DFT results

[ωB97M-V//ωB97X-D3(BJ)] gas-phase dissociation TiF4(NMe3)⁺ (in loosely held pieces) → TiF3(NMe3) + F⁺ (remark: not checked against measurements): dissociation energy at 0 K = 14.15 eV
[GGA-PBEsol] a-SiO2 surface at a coverage of 4.1 OH/nm², band of the O-H stretch of OH bonded to Si (2 modes per cell) at the reacting site before the step O-H* + SiPh(OMe)3 → O-SiPh(OMe)2* + MeOH, cell area 1.5 nm² (remark: such values missed their lab check in r2SCAN+rVV10; one small patch, and a learned potential made the glass): harmonic freq. (intensity-weighted avg.) = 3742 1/cm
[ωB97M-V//r²SCAN+rVV10] BaF2(111) facet, reaction Ba* + 2 F* + SiI4(g) → Ba vacancy + BaFI(g) + SiFI3(g) at a top Ba atom (originally bonded to 7 F), 1.48 nm² surface cell (remark: r2SCAN+rVV10 missed its lab check on which materials etch): energy of the overall reaction per atom removed = 5.12 eV
[HSE06 on r²SCAN geometries] a-InGaO (In:Ga = 1:5), Ga atom (neighbours O at 1.82, 1.86 and 1.95 Å; nearest metal Ga at 2.79 Å; 1.83 Å from the defect) with the most spin in its sphere at an O vacancy (charge +1; the missing O was bonded to 3 Ga; nearest metals Ga at 1.8 Å, Ga at 2.2 Å, Ga at 2.2 Å, Ga at 2.7 Å and Ga at 3.4 Å) (remark: not checked against measurements; a learned potential made the glass; this method's Ga and In couplings were 30 to 70% too small in two measured radicals; the isotropic part lacks core polarization; this form is never the stable one in HSE06): isotropic hyperfine parameter for ⁶⁹Ga = 3226 MHz, smallest-magnitude principal component of the ⁶⁹Ga HFC tensor = 3148 MHz, ⁶⁹Ga hyperfine tensor eigenvalue of second-largest magnitude = 3151 MHz, principal ⁶⁹Ga HFCC (largest in magnitude) = 3378 MHz
[ωB97M-V/SMD//B3LYP-D4] aqueous-phase scission of the silicon–nitrogen bond in Si(CH3)2(NH2)-NHSiH3 (a molecular model for SiCN) by HF, explicit solvation by 3 further H2O, 1 mol dm⁻³ etchant, by an associative mechanism (remark: this method missed its lab check; probably overstates the barrier, as another protonated group would leave first; ωB97M-V's Si-N barriers are far below those from measured etch rates): ΔG‡ component at 25 °C from the electronic energy in vacuum = 25.0 kJ/mol, continuum solvation component of the Gibbs free energy barrier at 25 °C = 51.3 kJ/mol, ΔZPE‡ at 25 °C = -16.4 kJ/mol, thermal enthalpy term in the activation free energy at 25 °C = -1.0 kJ/mol, entropic barrier −TΔS‡ at 25 °C = -0.1 kJ/mol
[transition-state theory on ωB97M-V//PBE0-D3(BJ)] gas-phase reaction SeH(NHtBu) → SeH(NH2) + Me2C=CH2 (remark: not checked against measurements; unsure, as CCSD(T) disagrees): log10(k∞/s⁻¹) at 200 °C = -18.1, log10(k∞/s⁻¹) at 300 °C = -12.6, log10(k∞/s⁻¹) at 400 °C = -8.6
[rev-vdW-DF2] surface reaction O3_ads → O2_ads + O_ads on single-crystal Rh(211) (remark: not checked against measurements): reaction energy E_rxn, non-interacting separate adsorbates = -2.81 eV
[harmonic transition-state theory on rev-vdW-DF2] surface reaction CH3CHC(O)CHCCHCHCH_ads → CH3CHC(O)CHCCHCHC_ads + H_ads on single-crystal Ru(0001) (remark: this method missed its lab check on barriers): log10 kf(200 °C) in s⁻¹ = 11.1, log10 kf(300 °C) in s⁻¹ = 11.5, log10 kf(400 °C) in s⁻¹ = 11.8, base-10 logarithm of the per-site reverse rate constant in s⁻¹ at 300 °C and unit coverages = 7.9
[PBE0-D3(BJ)//ωB97X-D3(BJ)] gas-phase reaction MoO2I2 + N2H4 → MoO2(NH2NH)I + HI (remark: the same calculation in ωB97M-V missed its lab check on activation energies): enthalpy of the singlet transition state for step 1 of 2 relative to the separated reactants at 298 K = -12.9 kJ/mol
[r²SCAN] amorphous InGaZnO4 quenched at 3 K/ps, O atom (bonded to 1 In and 3 Zn; 3.24 Å from the defect) at an O vacancy (charge +2; the missing O was bonded to 1 In, 1 Ga and 1 Zn; nearest metals Zn at 2.3 Å, Zn at 2.8 Å, Ga at 3.0 Å, Ga at 3.0 Å and In at 3.2 Å) (remark: such values missed their lab check; a learned potential made the glass): ¹⁷O quadrupole coupling constant (C_Q) = -2.21 MHz, asymmetry parameter of the nuclear quadrupole interaction = 0.85
[GGA-PBEsol] β-Si3N4(0001) with 6.0 NH2 and 6.0 NH per nm², band of the antisymmetric N-H stretch of weakly hydrogen-bonded NH2 bonded to Si (one mode per cell) at the reacting site after the step N-MoCl4* + NH3 → N-MoCl3(NH2)* + HCl (earlier: MoCl5 binds at N-H and loses Cl as HCl; one surface proton had also moved), 1.5 nm² cell (remark: not checked against measurements; the product may have lower forms): IR intensity per cell with the field normal to the surface = 18 km/mol
[HSE] diamond cubic Si in Fd-3m, Se on Si's site next to Se on Si's site, net spin 1 μB at charge +1 and 0 μB at charge 0 (remark: depends on the cell's size; such values missed their lab check): relaxation energy in charge state +1, from the equilibrium geometry of charge state 0 = 0.02 eV, Huang–Rhys factor in charge state +1, starting from the geometry of charge state 0 = 0.65, effective phonon energy ħΩ in charge state +1, along the +1/0 configuration coordinate = 24 meV, relaxation energy in charge state 0, from the equilibrium geometry of charge state +1 = 0.01 eV, Huang–Rhys factor in charge state 0, starting from the geometry of charge state +1 = 0.63, effective phonon energy ħΩ in charge state 0, along the +1/0 configuration coordinate = 23 meV
[PBEsol ΔSCF on r²SCAN+rVV10 geometries] uncovered (111) face of palladium, N atom (in C2H6N; bonded to 2 C, and to 2 Pd of the surface) of the adsorbed product of the step SiMe3(NMe2) → SiMe3* + NMe2*, 0.95 nm⁻² coverage (remark: not checked against measurements; the product may have lower forms): shift in nitrogen 1s binding energy, after adding the work function of the surface without adsorbate, from that of N bonded to 2 C and one Si in N,N-dimethyltrimethylsilylamine vapour = -0.29 eV
[HSE06//r²SCAN+rVV10] hydroxylated monoclinic HfO2(001), with 7.6 bridging OH per nm², after adsorbing 5.7 HCl per nm², reaction HCl(g) → HCl(surface, split or whole), 1.05 nm² cell (remark: not checked against measurements; a rebuilt layer, which a real surface needn't reach): mean ΔE_rxn from zero up to this coverage = -0.89 eV, incremental reaction energy, averaged from 3.8 per nm² up to this coverage = -0.14 eV
[r²SCAN+rVV10 + spin-orbit coupling] Ga substituting for N in free-standing single-layer h-BN (remark: such values missed their lab check): E(0/+) - E_VBM = 1.07 eV, position of the +1/0 defect transition level relative to E_vac = -4.97 eV, E(-/0) - E_VBM = 3.90 eV, position of the 0/-1 defect transition level relative to E_vac = -2.14 eV
[r²SCAN] WSi2 in I4/mmm, #139, C11b-type, uniaxial deformation normal to the (100) plane, zero transverse strain (remark: past the first instability in r2SCAN): dilatation at 18% applied strain in tension = 18.0 %, dilatation at 21% applied strain in tension = 21.0 %, dilatation at 24% applied strain in tension = 24.0 %, dilatation at 27% applied strain in tension = 27.0 %
[RPBE//r²SCAN+rVV10] chlorine-terminated Ge(111) surface, reaction SiH2(g) + Cl* → SiH2Cl* (insertion in a surface bond) at a surface Ge atom, 1.25 nm² surface cell (remark: not checked against measurements; a barrierless path may exist; other bonds change too; the products lie above the transition state; the saddle covers only part of the step): forward barrier from the beginning of the reaction path = 1.11 eV
[PBEsol + harmonic transition-state theory on rescaled r²SCAN geometries and vibrations] OsAl in Pm-3m, #221, interstitial Cl diffusion, p(HCl) = p(H2) = 1 bar, assuming a dilute solution and no compound formation (remark: not checked against measurements; the small cell strains the saddle, raising its energy; the barrier differs much at the rougher settings that chose the path): log10 P (permeability in atoms/m/s, T = 100 °C) = -85.4, log10 P (permeability in atoms/m/s, T = 400 °C) = -39.7, log10 P (permeability in atoms/m/s, T = 800 °C) = -18.4
[ωB97M-V/SMD//B3LYP-D4] aqueous cleavage of the Si-N bond of Si(OH)2-NH in the ring Si(OH)2NH(SiH2NH) (a cluster model of silicon nitride) by HF with H3O⁺, explicit solvation by 3 extra waters, 1 molar etchant in preassociated form, associative channel, distinct from the lowest channel identified (remark: this method missed its lab check; rough, as a constrained structure stands in for a saddle; ωB97M-V's Si-N barriers are far below those from measured etch rates): Δ‡G at 25 °C (greatest increase from the reactants or any preceding local minimum) = 15.3 kJ/mol
[ωB97M-V//ωB97X-D3(BJ)] SiH3⁻(g) → SiH2(g) + H⁻(g) (remark: not checked against measurements): dissociation energy at 0 K = 3.50 eV
[rev-vdW-DF2] the reaction MoCl4* → MoCl3* + Cl* on Mo(110) precovered with 3.6 C2H5 per nm², 1.12 nm² cell (remark: further bonds break past the saddle): Mo-Cl separation at the saddle point for the dissociating bond = 2.81 Å, magnitude of the imaginary frequency at the transition state in the rigid-slab approximation = 94 1/cm, Bader charge on the adsorbate in the transition state (net) = -1.79 e, ZPE correction to the forward barrier = -0.01 eV
[transition-state theory on RPBE with r²SCAN+rVV10's prefactor] individual W ad-atom on W(110) whose topmost layer has one in four atoms replaced by Sn (remark: not checked against measurements; the added element's arrangement is assumed): rate constant k_hop(25 °C) per path, easiest direction = 5e-25 s⁻¹, rate constant k_hop(100 °C) per path, easiest direction = 1.2e-17 s⁻¹, rate constant k_hop(250 °C) per path, easiest direction = 2.9e-09 s⁻¹, rate constant k_hop(400 °C) per path, easiest direction = 0.00013 s⁻¹
[ωB97M-V//PBE0-D3(BJ)] gaseous Cu(hfac)2(PH3), hfac: hexafluoroacetylacetonato: ground-state multiplicity = 2
[RPBE//rev-vdW-DF2] Si(CH3)(OC(CF3)(CHC(CF3)(O))) on Ir(111) (remark: the same calculation in rev-vdW-DF2 missed its lab check): ΔE_form against gas-phase CH4, SiH4, H2O, HF and H2 = 10.55 eV
[r²SCAN] cubic SrTiO3, Ta interstitial defect (Ta_i) (remark: the spin is unsure; a lower state may be missing): number of unpaired electrons in the +5 charge state = 0.0, number of unpaired electrons in the +4 charge state = 1
[r²SCAN+rVV10] pristine TiN(100), reaction pyrrole → C4H4N* + H* (by C-H scission, on the surface's metal atoms), 1.16 nm² supercell: dTS(C–H) of the bond cleaved in the reaction = 1.63 Å, lower bound on the saddle-point imaginary frequency = 774 1/cm, zero-point energy of the transition state less that of the separated reactants = -0.19 eV
[optB86b-vdW on r²SCAN geometries] TaSi2 in P6222, #180, vacancy-assisted Ag migration, replacing silicon, paired with a vacancy on the Si sublattice, rich limits from elemental solids or vacancy formation energy falling to zero, secondary compounds ignored (remark: the same calculation in r2SCAN missed its lab check; diffusion in real samples may be far faster): activation energy of diffusion with equilibrium vacancies, Ta-rich = 2.08 eV, activation energy of diffusion with equilibrium vacancies, Si-rich = 2.76 eV
[HSE06 ΔSCF on r²SCAN geometries] β-Ga2O3, defect pair of Mg replacing Ga and an O-site vacancy (Mg_Ga–V_O), charge -1, on the O site with 3 Ga at 1.84 to 1.94 Å and the Ga site with 6 O at 1.94 to 2.07 Å, atom: Ga with 3 O at 1.88 to 1.94 Å and 1 Ga at 2.50 Å, 1.6 Å from the defect (remark: such values missed their lab check, which had only other elements): Ga 2p core-level shift relative to the same site in the perfect crystal = -0.69 eV, Ga 2p core-level shift with respect to the site-averaged pristine bulk value = -0.64 eV
[ωB97M-V/SMD//B3LYP-D4] the second intermediate in the aqueous cleavage of the Si-Si bond of Si(OH)2F-SiH3 (a cluster model of silicon) by OH⁻, 3 further explicit waters, etchant at 1 mol/L, associative path; at this point: with the bond broken and a new group on the center: charge of the central Si in Knizia's intrinsic atomic orbital scheme = 1.98 e, q_IAO(leaving Si) = -0.23 e
[rev-vdW-DF2] SiH overlayer on C54 TiSi2(131) (mixed Si/Ti termination, a < b < c), surface cell area 1.11 nm² (remark: not checked against measurements): integral formation energy per adsorbate at 0.9 nm⁻², SiH4(g)/H2(g) references = -1.02 eV, integral formation energy per adsorbate at 2.7 nm⁻², SiH4(g)/H2(g) references = -0.94 eV, integral formation energy per adsorbate at 5.4 nm⁻², SiH4(g)/H2(g) references = -0.73 eV, integral formation energy per adsorbate at 8.1 nm⁻², SiH4(g)/H2(g) references = -0.62 eV, integral formation energy per adsorbate at 13.6 nm⁻², SiH4(g)/H2(g) references = -0.34 eV, integral formation energy per adsorbate at 16.3 nm⁻², SiH4(g)/H2(g) references = -0.12 eV
[LDA] monoclinic (P21/c) Hf0.5Zr0.5O2 with Lu on 6.25% of the cation sites and Ta on 6.25% of the cation sites, stress-free, one quasi-random Hf14Zr14Lu2Ta2O64 cell (remark: not checked against measurements): calculated Eg (counting any defect levels) = 3.50 eV
[PBE0-D3(BJ)//ωB97X-D3(BJ)] polar dissociation of an isolated MoF2Cl3 molecule to MoFCl3⁺ and F⁻ by electron impact (remark: not checked against measurements): thermodynamic threshold (T = 0 K) = 9.16 eV